When the (11-20) facet of CaIn2Ge2 (calcium indium germanide) (P-3m1, trigonal) (6.6 Å thick film) is calculated with hybrid DFT (HSE06) (remark: doubtful: it includes the strain energy of another functional's geometry), the specific surface energy is 0.7 J/m².